| Formula | Space group | Case | experiment | Functional | Remark | Result |
|---|---|---|---|---|---|---|
| zinc molybdenum oxide (ZnMoO<sub>4</sub>) | C2/m | (010) surface plane | - | r2SCAN | - | specific surface energy 0.35 J m⁻² |
| TlNiS | I4<sub>1</sub>/a | - | - | r2SCAN+rVV10 | - | Wulff-averaged surface energy 0.431 J m⁻²; surface area fraction of the dominant form on the equilibrium crystal shape 27 %; equilibrium crystal shape (ECS) flatness 1.49; particle elongation (Gibbs–Wulff construction) 1; sphericity of the Wulff shape 0.92; E<sub>f</sub> of a 5 nm nanoparticle -0.264 eV/atom |
| Pb<sub>15</sub>MgZr<sub>16</sub>O<sub>48</sub> | Imm2 | - | - | HSE06 | - | total magnetic moment per atom 0.00 Bohr magnetons per atom |
| InGaSiTeSe | P3m1 | - | - | r2SCAN | - | ρ 4.83 g cm⁻³; ΔE vs. competing phases 38 meV per atom; cohesive energy 3.37 eV/atom |
| (112)-oriented Ca<sub>5</sub>Si<sub>2</sub>N<sub>6</sub> surface | C2/c | - | - | r2SCAN | - | specific surface energy 1.23 J m⁻² |
| TiNi<sub>2</sub>Cu | Pmmn | - | - | r2SCAN | - | E<sub>form</sub> -0.33 eV/atom |
| Cu8As | Cmcm | (001) surface | - | r2SCAN | - | electron work function 4.75 eV |
| Mg2OsCu3 | R-3m | (10-17) surface | - | r2SCAN | - | specific surface energy 1.68 J m⁻² |
| La<sub>2</sub>Pd<sub>2</sub>O<sub>5</sub> | P4<sub>2</sub>/m | - | - | the study of doping limits (r2SCAN, against HSE06's band edges) | - | upper limit of the Fermi level under n-type doping, measured down from the CBM 0.615 eV; p-type Fermi-level pinning energy above the valence-band maximum 0.02 eV |
| Nb<sub>4</sub>FeSi | P4/mcc | - | - | r2SCAN+rVV10 | - | E<sub>form</sub> -0.27 eV/atom |
| (102)-oriented FeCoB<sub>2</sub> surface | Pmc2<sub>1</sub> | - | - | BEEF-vdW, on RPBE's structures | - | E<sub>ads</sub>(O) from BEEF-vdW -0.68 eV |
| AsHoMoNa$_{2}$O$_{8}$ | No. 73 | - | - | r2SCAN | - | ρ 4.36 g cm⁻³; ΔE vs. competing phases 34 meV per atom |
| Sc17GaMo3O36 | P1 | - | - | r2SCANh | - | average volume per atom 11.2 Å^3/atom |
| Al<sub>17</sub>O<sub>21</sub>N<sub>3</sub> | P1 | substitutional Co impurity at the Al site | - | r2SCAN, against HSE06's band edges | - | donor level below the CBM 4.70 eV; acceptor level position above E<sub>v</sub> 2.24 eV; depth of the defect's deepest level from the nearer band edge 2.24 eV; photon energy ħω_max at the maximum of the defect emission band 3.51 eV; classical capture barrier 2.71 eV |
| PdAu<sub>2</sub>Ga<sub>3</sub> | P2<sub>1</sub>/m | - | - | r2SCAN | - | average formation energy E<sub>f</sub> for a vacancy set 0.40 eV |
| defect chalcopyrite zinc gallium sulfide | - | - | - | G₀W₀@r2SCAN (with r2SCAN's spin-orbit coupling added) | - | minimum vertical band gap from one-shot GW with spin-orbit coupling 3.95 eV; calculated energy of the minimum direct gap above E<sub>g</sub> in G₀W₀ with SO coupling 0.00 eV |
| La<sub>3</sub>Au<sub>9</sub>In<sub>2</sub> | Immm | - | - | r2SCAN | - | ρ 12.76 g cm⁻³; ΔE vs. competing phases 43 meV per atom; cohesive energy 4.05 eV/atom; Fermi-level density of states 0.44 per eV per atom |
| Hf<sub>2</sub>Zn | I4/mmm | - | - | r2SCAN+rVV10 | - | particle elongation (Gibbs–Wulff construction) 1; equilibrium crystal shape (ECS) flatness 1.06; surface area fraction of the dominant form on the equilibrium crystal shape 27.4 %; Wulff-averaged surface energy 2.24 J m⁻²; E<sub>f</sub> of a 5 nm nanoparticle 0.128 eV/atom; sphericity of the Wulff shape 0.97 |
| Zr<sub>3</sub>FeSi<sub>3</sub> | C2/m | - | - | r2SCAN | - | maximum local magnetic moment 1.88 Bohr magnetons; saturation magnetisation μ_0M_s 0.00 T; magnitude of the spin polarization at the Fermi level 0.00 %; energy by which FM order is favored over the best competing order -40 meV per magnetic atom |
| CaRuSi | P4/nmm | - | - | r2SCAN | - | average volume per atom 20.0 Å^3/atom |
| Mg<sub>2</sub>GeS<sub>4</sub> | Pnma | wavelength: 589 | - | HSE06 with independent particles, at long wavelengths | - | independent-particle refractive index n(λ → ∞) from the HSE06 band structure 2.22; HSE06 independent-particle birefringence in the long-wavelength limit 0.100 |
| CdBe<sub>2</sub>Se<sub>3</sub> | Fdd2 | - | - | derived from a search for surface states (r2SCAN) | may differ on a face or cut of like energy | surface-to-bulk band gap ratio (semilocal DFT) 96 % |
| (121)-oriented Co<sub>4</sub>Pt surface | I4/m | - | - | r2SCAN | on (121), next to Co | dissociative chemisorption energy of H<sub>2</sub>S with fragments on neighbouring sites at the r²SCAN level -1.85 eV |
| barium orthothiosilicate (Ba<sub>2</sub>SiS<sub>4</sub>) | Pnma | - | - | r2SCAN | - | average volume per atom 26.5 Å^3/atom |
| LiInSnO<sub>4</sub> | Imma | - | - | r2SCAN+rVV10 | - | elastic shear modulus 61 GPa; elastic modulus 154 GPa |
| RbBiSe<sub>2</sub> | R-3m | - | - | r2SCAN+rVV10 | - | bulk elastic modulus 38 GPa |
| GaSiO3 | P-31m | - | - | PBEsol | - | elastic shear modulus 74 GPa; elastic modulus 190 GPa |
| Rb<sub>8</sub>Na<sub>16</sub>Sb<sub>7</sub>AsSe<sub>32</sub> | I-42m | - | - | HSEsol | - | calculated band gap including spin-orbit coupling 2.45 eV; ρ 3.74 g cm⁻³; ΔE vs. competing phases 2 meV per atom |
| orthorhombic calcium titanium oxide | - | - | band gap = 3.4 eV (ceramic, approximate) | DD-r2SCANH | - | calculated band gap 4.35 eV |
| Ti<sub>4</sub>CrGe<sub>3</sub> | P-31m | - | - | r2SCAN | - | total magnetic moment per atom 0.09 Bohr magnetons per atom |
| Tc<sub>2</sub>FeSi | Fm-3m | - | - | r2SCAN | - | bulk elastic modulus 266 GPa |
| ScZr<sub>2</sub>Sb | Cmcm | - | - | r2SCAN | - | total magnetic moment per atom 0.00 Bohr magnetons per atom |